Computed values

crystal; symmetry; method; result
YNiCuSi2; I-4m2; DFT-r2SCAN; V/N 15.2 Å³/atom
Ba11Sr3; Immm; DFT-r2SCAN; V/N 65.2 Å³/atom
TaBr2F2; Immm; r2SCAN+rVV10; splitting of the top two valence bands 1.34 eV
Cu2Au3Ga2; C2/m; DFT-r2SCAN; computed band gap 0.00 eV
Y6Se3S2; C2/m; DFT-r2SCAN; "real part ε1 of the complex permittivity for 633 nm light -7.6; imaginary part of the relative permittivity at 633 nm 9.1"
InAl(BO3)2; R-3; DFT-r2SCAN; "dE_g/dP 56.0 meV/GPa; computed change in band gap per unit volumetric strain -10.7 eV; computed dE_g^dir/d ln V -10.8 eV; bulk modulus 192 GPa"
Sc3Pd12Cu; P4/mmm; DFT-r2SCAN; "average atomic basin volume of scandium from Bader analysis 9.8 Å^3; average atomic basin volume of palladium from Bader analysis 17.0 Å^3; average atomic basin volume of copper from Bader analysis 11.6 Å^3"
Cu4Au3Ga2; C2/m; DFT-r2SCAN; "real part ε1 of the complex permittivity for 633 nm light -14; imaginary part of the relative permittivity at 633 nm 11"
ScHfIrGa; P4mm; DFT-r2SCAN; "unscreened plasma energy of the conduction electrons 4.41 eV; smallest eigenvalue of the unscreened plasma frequency tensor 4.07 eV; position of the lowest plasmon resonance 15.31 eV; −Re(ε)/Im(ε) at a wavelength of 633 nm 0.07; opaque-surface solar absorptance α_sol 44 %; daylight transmittance of a 10 nm film 25 %"
Sr4PdAu2; Cm; DFT-r2SCAN; "average atomic basin volume of strontium from Bader analysis 24.9 Å^3; average atomic basin volume of palladium from Bader analysis 42.4 Å^3; average atomic basin volume of gold from Bader analysis 43.2 Å^3"
TbY3S6; P21/m; DFT-r2SCAN; CBM effective mass 0.78 m0
Tl5PaS4; C2/m; r2SCAN+rVV10; "free-carrier plasma frequency 1.58 eV; rms band velocity at the Fermi level 3.52 ×10⁵ m/s; ρ0 × λ 77.8 ×10⁻¹⁶ Ω m²; lowest plasma frequency ωp 0.84 eV; ħω_p (max) 2.22 eV; ρλ product along the best axis 46.5 ×10⁻¹⁶ Ω m²"
TeOF2; Pca21; r2SCAN+rVV10 shifted to the HSE06 gap; "refractive index na at 589 nm 1.88; b-axis refractive index at 589 nm 1.80; c-axis refractive index at 589 nm 1.93"
Na2Th(PO4)2; C2/c; DFT-r2SCAN; "density of states effective mass for electrons 35 m0; conduction band effective density of states Nc at 300 K 5.2e+21 per cm³; energy separation to the next conduction band 0.00 eV; effective hole mass 7.7 m0; m*_DOS,h 5.7 m0; 300 K effective density of valence-band states NV 3.4e+20 per cm³"
FrCmTe4; P4/nbm; r2SCAN+rVV10; "Te–Te nearest-neighbor distance 2.80 Å; shortest Cm–Te bond length 3.24 Å; minimum francium–tellurium bond distance d_min 3.98 Å"
Sc3Ru2Ga; P4/mmm; DFT-r2SCAN; "unscreened plasma energy of the conduction electrons 5.22 eV; smallest eigenvalue of the unscreened plasma frequency tensor 3.99 eV; position of the lowest plasmon resonance 13.37 eV; opaque-surface solar absorptance α_sol 45 %; daylight transmittance of a 10 nm film 28 %; width of the photon-energy range with hyperbolic dispersion 0.00 eV"
RbAg2Br6; C2/m; r2SCAN+rVV10; "principal EFG component Vzz at the Rb site 2.95 ×10²¹ V/m²; EFG asymmetry parameter η at the Rb site 0.32; Rb quadrupolar coupling magnitude 9.51 MHz; highest zero-field quadrupole resonance frequency of the Rb nuclei 4.83 MHz; principal EFG component Vzz at the Ag site -7.12 ×10²¹ V/m²; EFG asymmetry parameter η at the Ag site 0.30"
Sc2Ru5GeB2; P4/mbm; DFT-r2SCAN; "average Sc Bader charge 1.59 e; average Ru Bader charge -0.51 e; average Ge Bader charge 0.05 e; average B Bader charge -0.34 e"
LiCu5F12; Cmmm; DFT-r2SCAN; V/N 11.2 Å³/atom
Ti4RhN2; Cmcm; DFT-r2SCAN; "width of the photon-energy range with hyperbolic dispersion 0.00 eV; average interband ε₂ between 800 and 2500 nm 41"
PdCu3Ga8; Pm-3m; DFT-r2SCAN; "shear modulus 31.9 GPa; Young's modulus E 86.1 GPa; Poisson ratio 0.35; crystallographic density Dx 7.30 g cm⁻³; bulk modulus 96.1 GPa; universal anisotropy index (5G_V/GR + KV/KR − 6) 0.88"
Li2TlReCl8; P-1; DFT-HSE06; computed smallest direct band-gap energy Eg,dir 1.39 eV
YPd4CuGa2; R-3m; DFT-r2SCAN; "CIELAB lightness L* 78; CIELAB a* 5; CIELAB b* (+ yellow, − blue) 5; CIELAB chroma C* 7"
Na4LiCe3S8; R-3m; DFT-r2SCAN; principal EFG component Vzz at the Li site 0.02 ×10²¹ V/m²
CrMnRu4; Amm2; DFT-r2SCAN; V/N 13.4 Å³/atom
CrNi2Pd; P4/mmm; DFT-r2SCAN; "Cr 3d orbital occupancy per atom 5.0; Cr 3d-band center vs. EF (occupied states) -2.15 eV; Ni 3d orbital occupancy per atom 8.8; Ni 3d-band center vs. EF (occupied states) -1.87 eV; Pd 4d orbital occupancy per atom 9.3; Pd 4d-band center vs. EF (occupied states) -3.21 eV"
C12H8Cl2MnN4; P21/c; r2SCAN+rVV10; "energy above hull (E_hull) 274 meV atom⁻¹; cohesive energy 5.15 eV/atom; crystallographic density Dx 1.79 g cm⁻³"
lithium yttrium iodide (Li3YI6); C2; r2SCAN+rVV10; computed smallest direct gap including spin–orbit coupling (SOC) 3.37 eV
Li4V5O10; P1; r2SCAN+U; "density of states effective mass for electrons 12 m0; conduction band effective density of states Nc at 300 K 1.1e+21 per cm³; CB1–CB2 separation within the CBM spin channel 0.09 eV; m*_DOS,h 22 m0; 300 K effective density of valence-band states NV 2.7e+21 per cm³; separation of the two highest valence bands in the VBM spin channel 0.01 eV"
LaRuZn4; Cmmm; DFT-r2SCAN; V/N 20.1 Å³/atom
Y2RhPtSi4; Amm2; DFT-r2SCAN; ΔEf -1.02 eV/atom
KBC9N3F5; P21/c; DFT-r2SCAN; "electron effective mass along c 0.92 m0; effective electron mass in the b direction 1.2 m0; effective electron mass along a* 4.9 m0"